Simulation summary

exit-channel complex of the gas-phase RuOF4 + GeH4 → RuH(O)F3 + GeH3F ligand exchange, spin-zero state by ωB97X-D3(BJ) (ωB97X-V for some structures) → S − S(separated reactants) at 298 K and 1 bar -114.3 J/(mol K)
amorphous In-Ga-Zn oxide (In:Ga:Zn = 1:4:1), O atom (bonded to 1 In and 2 Ga; 2.83 Å from the defect) (the higher in coupling of 2 such) at interstitial H (charge -1; as H on metal; nearest metals Ga at 1.6 Å, Zn at 2.7 Å, Ga at 3.1 Å, Ga at 3.2 Å and Zn at 3.3 Å) by r2SCAN (remark: such values missed their lab check; a learned potential made the glass; usually not the lowest form at this charge) → ¹⁷O quadrupolar coupling constant C_Q 4.67 MHz, EFG tensor asymmetry 0.31
α-cristobalite SiO2(101) with a single-silanol density of 4.9 nm⁻², band of the bend of CH bonded to two C and Ru (mixed with the C-C stretch of CH bonded to two C and Ru; wag of CH2 bonded to two C; the highest in wavenumber of 8 such; 2 modes per cell) at the reacting site after the step Ru(chd)(CO)3 → Ru(chd)(CO)2* + CO (chd = 1,3-cyclohexadiene), 1.6 nm² supercell by PBEsol (remark: such values missed their lab check in r2SCAN+rVV10; the product may have lower forms) → intensity-weighted mean harmonic frequency 1372 1/cm
surface reaction cyclo[CH2CH2CH2CHCH](ads) → cyclo[CH2CH2CHCHCH](ads) + H(ads) on Ti5Si3(0001) with mixed Si/Ti termination by rev-vdW-DF2 (remark: this method missed its lab check; the program warned about an electronic state) → transition-state energy relative to the adsorbed reactant 0.68 eV, energy of the activated complex relative to the reactant in the gas phase -1.31 eV
Si(111), with one Cl on each top Si atom, etch step (*Si)3SiCl + H2O(g) → (*Si)3Si(OH) + HCl(g) (H2O replacing Cl), 1.15 nm² cell by HSE06-D3(BJ)//r²SCAN+rVV10 (remark: r2SCAN+rVV10 missed its lab check on barriers) → energy barrier from the adsorbed reactants to the transition state 1.17 eV, saddle-point energy relative to the separated-reactant asymptote 1.06 eV, backward barrier from the surface-bound products 1.12 eV, overall activation energy (maximum energy rise from any state to any later state, desorption included) 1.17 eV
bilayer of α-In2Se3-type Ga2Te3 (fourfold side up) on α-In2Se3-type Ga2Te3 (fourfold side down) sliding from AbBcA BcAaB to AbBcA CaBbC stacking, stacking listed bottom to top, anions in uppercase by r²SCAN+rVV10 (remark: not checked against measurements) → magnitude of the electrostatic potential difference between the vacua on either side of a lone α-In2Se3-type Ga2Te3 layer on this lattice 0.88 V
Al2O3 on GaN(0001), O atom (bonded to 3 Al at 1.81 to 1.95 Å; 2.6 Å from the defect's centre; 3.1 Å into the amorphous Al2O3 from the interface at the Ga face (0001) of GaN) at an O vacancy (charge 0; 1.1 Å into the amorphous Al2O3 from the interface at the Ga face (0001) of GaN) in a stack by r²SCAN ΔSCF on HSE06 geometries (remark: atoms' shifts narrowly missed their lab check; one small model of the interface; the glass has partly ordered) → O 1s core-level shift relative to the same atom in the defect-free structure 0.09 eV
zinc-blende gallium(III) phosphide, Cd-O pair (Cd(Ga)–O(P)), charge 0, C3v symmetry, atom: the defect's O, with 3 Ga and 1 Cd as neighbours by r2SCAN → on-site force constant along the stiffest axis (all other atoms fixed) 7.05 eV/Å², self-force constant along the middle principal axis with the rest of the lattice frozen 7.04 eV/Å², minimum principal value of the onsite force-constant tensor Φii (all other atoms clamped) 4.93 eV/Å²